YNi<sub>2</sub>Zn<sub>4</sub> (space group I4/mmm) / r2SCAN / resistivity at 300 K 15.5 μΩ cm
YAuZnAl<sub>2</sub> (space group I4mm), on the lattice of YCuZnAl2 / PBEsol / resistivity at 300 K 13.4 μΩ cm
MoZn7 (space group Fm-3m) / PBEsol / resistivity at 300 K 17.7 μΩ cm
Ca<sub>3</sub>ZnAl<sub>3</sub>Ge<sub>2</sub> (space group P-62m) / r2SCAN / resistivity at 300 K 57.3 μΩ cm
SrAg2Si2 (space group I4/mmm) / PBEsol / resistivity at 300 K 9.5 μΩ cm
WZr<sub>2</sub>TiN<sub>4</sub> (space group Pmm2) / r2SCAN / resistivity at 300 K 49.2 μΩ cm
TiMoCN (space group Pmm2) / r2SCAN / resistivity at 300 K 51.6 μΩ cm
HfNbC<sub>2</sub> (space group P-6m2) / r2SCAN / resistivity at 300 K 19.1 μΩ cm
Mg<sub>2</sub>ScCu (space group I4/mmm) / PBEsol / resistivity at 300 K 21.7 μΩ cm
HfAuZnIn (space group F-43m) / PBEsol (remark: doubtful: two programs disagree under PBEsol) / resistivity at 300 K 50.6 μΩ cm
Cu<sub>3</sub>Cd (space group Pm-3m) / PBEsol / resistivity at 300 K 3.4 μΩ cm
Ba<sub>2</sub>SrNa (space group P4mm) / r2SCAN (remark: doubtful) / resistivity at 300 K 62.5 μΩ cm
IrCuAl<sub>4</sub> (space group C2/m) / PBEsol / resistivity at 300 K 19.3 μΩ cm
RhPtZnCd (space group Pmmm), on the lattice of RhPtZnIn / PBEsol / resistivity at 300 K 8.3 μΩ cm
Hf<sub>2</sub>GaZn<sub>3</sub> (space group R-3m) / PBEsol / resistivity at 300 K 34.0 μΩ cm
CoAuSn<sub>2</sub> (space group P-3m1) / PBEsol / resistivity at 300 K 10.6 μΩ cm
TiNbMoSi<sub>6</sub> (space group P2) / PBEsol / resistivity at 300 K 30.2 μΩ cm
V<sub>4</sub>C<sub>3</sub>O (space group Cmmm) / PBEsol / resistivity at 300 K 33.7 μΩ cm
V<sub>3</sub>B<sub>2</sub> (space group P4/mbm) / r2SCAN / resistivity at 300 K 9.7 μΩ cm [measured: resistivity 19 μΩ cm]
Pt<sub>7</sub>Cu (space group Fm-3m) / r2SCAN / resistivity at 300 K 10.1 μΩ cm
BaPdSb (space group P-6m2) / r2SCAN (remark: doubtful: two programs disagree under PBEsol) / resistivity at 300 K 29.6 μΩ cm
LaAg2SnGe (space group I4mm) / r2SCAN / resistivity at 300 K 20.5 μΩ cm
TaZrN<sub>2</sub> (space group P-62m), on the lattice of TaNbN2 / PBEsol / resistivity at 300 K 16.9 μΩ cm
TaNiGa (space group I4mm) / r2SCAN / resistivity at 300 K 15.6 μΩ cm
TiNbMo<sub>3</sub> (space group R3m) / r2SCAN / resistivity at 300 K 12.2 μΩ cm
TiCo<sub>2</sub>ZnGe<sub>2</sub> (space group P-3m1) / PBEsol / resistivity at 300 K 39.9 μΩ cm
TaV (space group Pm-3m), 1 + 1 superlattice / r2SCAN / resistivity at 300 K 21.0 μΩ cm
Nb2VRh (space group P4/mmm) / r2SCAN / resistivity at 300 K 45.0 μΩ cm
Ag<sub>3</sub>Cu (space group P4/mmm) / r2SCAN / resistivity at 300 K 2.4 μΩ cm
NbWSiP (space group Imm2) / r2SCAN (remark: doubtful) / resistivity at 300 K 23.8 μΩ cm
Ta2CoAl3 (space group R-3m) / PBEsol / resistivity at 300 K 36.9 μΩ cm
SrAlSi (space group P4/nmm), on the lattice of CaAlSi / r2SCAN / resistivity at 300 K 33.6 μΩ cm